## monoclinic Ti3C2O in C2/m, (010)-oriented surface, 13.6-Å-thick slab
LDA results
remark: doubtful: it includes the strain energy of another functional's geometry
surface energy: 2.90 J/m2

## marcasite-type RuN2, substitutional Ni impurity at the Ru site, 1-in-8 replacement
r2SCAN results
lattice constant a: 4.042 Å
lattice constant b: 4.854 Å
lattice constant c: 2.722 Å
mean distance from the doped site to its 6 nearest neighbours: 2.077 Å
change in volume per atom: -0.838 %

## orthorhombic Pd8CuSi2 in Immm, (001)-oriented surface, 11.4-Å-thick slab
r2SCAN results
computed band gap: 0.00 eV

## cubic IrRhZnSi in F-43m
r2SCAN results
density of states within about 0.4 eV of the Fermi level: 0.430 states/eV per atom

## orthorhombic Ba2Cu3O5 in Cmmm, (100)-oriented surface, 7.9-Å-thick slab
optPBE-vdW results
density of states within about 0.2 eV of the Fermi level: 0.783 states/eV per atom

## tetragonal AgZnGa in I4mm, substitutional Cd impurity at the Zn site, 1-in-9 replacement
r2SCAN results
density of states within about 0.4 eV of the Fermi level: 0.235 states/eV per atom

## Sc5N4 in R-3m, P substituting for N (site 1 of 2), 25% P
LAK results
density of states within about 0.4 eV of the Fermi level: 0.316 states/eV per atom

## orthorhombic ordered Mg0.25Cd0.5Zn0.25O in Cmmm
PBEsol results
mean distance from Mg to its 6 nearest neighbours: 2.252 Å

## Ga3Al5P4As4 in P1, Si substituting for Ga (site 3 of 3), 1 in 6
HSE06 results
remark: doubtful: it includes the strain energy of another functional's geometry
substitution energy: 1.82 eV

## ordered PtS0.75Se1.25, neutral Se vacancy (site 3 of 5) in a sheet, pure-element reservoirs, 36-atom supercell
PET-OMAD-S (machine-learned potential) results
formation energy: 1.89 eV

## monoclinic Y2Sc4O9 in Cm
PBEsol results
computed widest gap near the Fermi level: 3.630 eV
computed gap between filled and empty levels: 3.630 eV

## monoclinic ordered CuGaS0.5Te1.5 in C2, substitutional Pb impurity at the Cu site, 1-in-8 replacement
HSE06 results
computed widest gap near the Fermi level: 1.006 eV
computed gap between filled and empty levels: 0.000 eV

## trigonal Zr3SSe4Te in P3m1, neutral Te vacancy, 36 atoms per supercell
r2SCAN results
density of states within about 0.4 eV of the Fermi level: 0.299 states/eV per atom

## monoclinic ordered In0.25Ga0.75Te0.25Se0.5S0.25 in Pm
r2SCAN+D3(BJ) results
electron effective mass: 0.18 m_e

## monoclinic In2Sb4Te9 in Cm, nanosheet, 2-layer
MACE-MPA-0+D3(BJ) (machine-learned potential) results
cleavage energy: 0.48 J/m2

## rhombohedral SnHgS2 in R-3m, (11-20)-oriented surface, 3.6-Å-thick slab
r2SCAN results
ionization potential: 5.61 eV